Simulation summary

[harmonic transition-state theory on r²SCAN+rVV10//rev-vdW-DF2] surface reaction (CH3)3CNH2_ads → CH3C(CH2)(CH3)NH2_ads + H_ads on Ir(111) with 6.8 × 10¹⁴ cm⁻² of preadsorbed Cl, slab cell with a surface area of 1.03 nm² (remark: the same calculation in rev-vdW-DF2 missed its lab check on clean surfaces' barriers; may be too fast, as any rise to the separated fragments isn't counted): 200 °C forward rate constant, log10(k/s⁻¹) = 7.3, 300 °C forward rate constant, log10(k/s⁻¹) = 8.2, 400 °C forward rate constant, log10(k/s⁻¹) = 8.8
[harmonic transition-state theory on optB88-vdW//rev-vdW-DF2] reaction TaH(NH2)Cp2* → TaHCp2(NH)* + H* on N-terminated ε-TaN(10-11) (remark: the same calculation in rev-vdW-DF2 missed its lab check on barriers; an adsorbate's ring lies on the surface, and has nearly left its metal): 200 °C forward rate constant, log10(k/s⁻¹) = 8.5, 300 °C forward rate constant, log10(k/s⁻¹) = 9.3, 400 °C forward rate constant, log10(k/s⁻¹) = 9.9
[harmonic transition-state theory on RPBE//rev-vdW-DF2] reaction Ni(dmap)2* → Ni(dmap)* + dmap* on Ni/Si-terminated NiSi(111) precovered with 13.0 Si per nm², 1.54 nm² cell, dmap: 1-dimethylamino-2-propoxide (remark: the search may have missed a lower arrangement of the layer): 200 °C forward rate constant, log10(k/s⁻¹) = 9.2, 300 °C forward rate constant, log10(k/s⁻¹) = 9.8, 400 °C forward rate constant, log10(k/s⁻¹) = 10.2, common logarithm of the reaction probability per molecule striking the surface from the gas at 300 °C = -7.0
[harmonic transition-state theory on r²SCAN+rVV10//rev-vdW-DF2] the reaction Hf(NH)F2* + H* → Hf(NH)F* + HF* on Hf/N-terminated HfN(100) (remark: the same calculation in rev-vdW-DF2 missed its lab check on barriers; freeing the products takes more than this barrier; a lower minimum lies just before the saddle; a reactant or product has no intact minimum): lg(kf/s⁻¹) at 200 °C, site-normalised, unit coverages = -19.6, lg(kf/s⁻¹) at 300 °C, site-normalised, unit coverages = -13.9, lg(kf/s⁻¹) at 400 °C, site-normalised, unit coverages = -9.9
[harmonic transition-state theory on RPBE//rev-vdW-DF2] reaction Ru(chd)(CO)3* → Ru(CO)3* + chd* on Ru(0001) precovered with 7.5 CO per nm², 1.59 nm² cell, chd: 1,3-cyclohexadiene (remark: the barrier may be too high, as the path starts above the reactants' lowest state; the path may rise further; only an estimate, as no saddle converged; may be too fast, as any rise to the separated fragments isn't counted; the reactant is unbound in this method, so this means little): 200 °C forward rate constant, log10(k/s⁻¹) = -17.9, 300 °C forward rate constant, log10(k/s⁻¹) = -12.4, 400 °C forward rate constant, log10(k/s⁻¹) = -8.5
[harmonic transition-state theory on RPBE//rev-vdW-DF2] Al(CH3CH(CH2)CH3)2F* → Al(CH3CH(CH2)CH3)2* + F* on the Al-terminated NiAl(100) surface: 200 °C forward rate constant, log10(k/s⁻¹) = 8.7, 300 °C forward rate constant, log10(k/s⁻¹) = 9.4, 400 °C forward rate constant, log10(k/s⁻¹) = 9.9, log10 of the site-normalized backward rate constant in s⁻¹ at unit coverages, 300 °C = 7.8, common logarithm of the reaction probability per molecule striking the surface from the gas at 300 °C = -1.0
[harmonic transition-state theory on RPBE//rev-vdW-DF2] reaction Hf(CH3O)(MeCp)(CH3)* → Hf(MeCp)(CH3)* + CH3O* on Si-terminated HfSi(210) (axes b < c < a): 200 °C forward rate constant, log10(k/s⁻¹) = -1.4, 300 °C forward rate constant, log10(k/s⁻¹) = 1.1, 400 °C forward rate constant, log10(k/s⁻¹) = 2.8, log10 of the site-normalized backward rate constant in s⁻¹ at unit coverages, 300 °C = 2.0
[harmonic transition-state theory on optB88-vdW//rev-vdW-DF2] the reaction Co(EtCp)2* → Co(cyclo[C(CHCH3)CHCHCHCH])(EtCp)* + H* on Co/Si-terminated CoSi2(110) (remark: the same calculation in rev-vdW-DF2 missed its lab check on barriers): 200 °C forward rate constant, log10(k/s⁻¹) = 2.7, 300 °C forward rate constant, log10(k/s⁻¹) = 4.4, 400 °C forward rate constant, log10(k/s⁻¹) = 5.6, log10 of the site-normalized backward rate constant in s⁻¹ at unit coverages, 300 °C = 7.5, common logarithm of the reaction probability per molecule striking the surface from the gas at 300 °C = 0.0
[harmonic transition-state theory on r²SCAN+rVV10//rev-vdW-DF2] elementary step Si3H8* → SiH3SiHSiH3* + H* on the Si-terminated (10-12) surface of TaSi2 at a preadsorbed Si coverage of 11.8 nm⁻², slab cell with a surface area of 1.53 nm² (remark: the same calculation in rev-vdW-DF2 missed its lab check on clean surfaces' barriers): 200 °C forward rate constant, log10(k/s⁻¹) = 7.9, 300 °C forward rate constant, log10(k/s⁻¹) = 8.6, 400 °C forward rate constant, log10(k/s⁻¹) = 9.1, log10 of the site-normalized backward rate constant in s⁻¹ at unit coverages, 300 °C = -3.8, common logarithm of the reaction probability per molecule striking the surface from the gas at 300 °C = -3.0
[harmonic transition-state theory on RPBE//rev-vdW-DF2] Si3H8(a) → SiH3SiHSiH3(a) + H(a) on Si-terminated NbSi2(10-12) predosed to a coverage of 16.3 F atoms/nm², slab cell with a surface area of 1.53 nm² (remark: the surface itself rearranges; the layer rearranges into a lower form than its reference; it may split as it lands; the layer has a lower arrangement that the search missed; counts from the reactant's rearranged layer; may include a further rebuilding of the surface; the reactant is unbound in this method, so this means little): 200 °C forward rate constant, log10(k/s⁻¹) = -1.5, 300 °C forward rate constant, log10(k/s⁻¹) = 1.0, 400 °C forward rate constant, log10(k/s⁻¹) = 2.7
[harmonic transition-state theory on RPBE//rev-vdW-DF2] the reaction MoH2Cp2* → MoHCp2* + H* on Si-terminated tetragonal MoSi2(112) precovered with 7.3 H per nm², 1.65 nm² cell (remark: the surface itself rearranges; may be too fast, as any rise to the separated fragments isn't counted): 200 °C forward rate constant, log10(k/s⁻¹) = 5.9, 300 °C forward rate constant, log10(k/s⁻¹) = 7.1, 400 °C forward rate constant, log10(k/s⁻¹) = 7.9
[harmonic transition-state theory on r²SCAN+rVV10//rev-vdW-DF2] Al(C2H5)2(Cp)(ads) → Al(C2H5)2(ads) + Cp(ads) on Al3Sc(111) with Al/Sc termination (remark: the same calculation in rev-vdW-DF2 missed its lab check on barriers; an adsorbate's ring lies on the surface, and has nearly left its metal): 200 °C forward rate constant, log10(k/s⁻¹) = 10.3, 300 °C forward rate constant, log10(k/s⁻¹) = 10.9, 400 °C forward rate constant, log10(k/s⁻¹) = 11.3
[harmonic transition-state theory on RPBE//rev-vdW-DF2] the reaction NH3* + I* → NH2* + HI* on Si-terminated Mo5Si3(110): lg(kf/s⁻¹) at 200 °C, site-normalised, unit coverages = -6.5, lg(kf/s⁻¹) at 300 °C, site-normalised, unit coverages = -3.2, lg(kf/s⁻¹) at 400 °C, site-normalised, unit coverages = -0.8, log10 of the site-normalized backward rate constant in s⁻¹ at unit coverages, 300 °C = 7.3
[harmonic transition-state theory on rev-vdW-DF2] the reaction MoCp2Cl2* + Al(CH3)3* → MoCp2Cl* + Al(CH3)3Cl* on Mo(110) (remark: this method missed its lab check on barriers; the barrier may be far too high, as the path may not begin at the reactant's lowest pose; only an estimate, as no saddle converged): lg(kf/s⁻¹) at 200 °C, site-normalised, unit coverages = 8.0, lg(kf/s⁻¹) at 300 °C, site-normalised, unit coverages = 8.9, lg(kf/s⁻¹) at 400 °C, site-normalised, unit coverages = 9.6
[harmonic transition-state theory on RPBE//rev-vdW-DF2] splitting of W(CO)3* into co-products W(CO)2* and CO* on the (110) face of tungsten (remark: only an estimate, as no saddle converged): 200 °C forward rate constant, log10(k/s⁻¹) = 8.8, 300 °C forward rate constant, log10(k/s⁻¹) = 9.5, 400 °C forward rate constant, log10(k/s⁻¹) = 10.1, log10 of the site-normalized backward rate constant in s⁻¹ at unit coverages, 300 °C = 7.3
[harmonic transition-state theory on RPBE//rev-vdW-DF2] Rh(CH2CHCH2)(CO)2(a) → Rh(CO)2(a) + CH2CHCH2(a) on Rh(211) precovered with 7.5 × 10¹⁴ NH/cm², slab cell with a surface area of 1.07 nm² (remark: the layer rearranges into a higher form than its reference, and a lower one may exist; may be too fast, as any rise to the separated fragments isn't counted): 200 °C forward rate constant, log10(k/s⁻¹) = 10.0, 300 °C forward rate constant, log10(k/s⁻¹) = 10.6, 400 °C forward rate constant, log10(k/s⁻¹) = 11.0, log10 of the reactive sticking probability at 300 °C, assuming no blocking by the layer = -9.5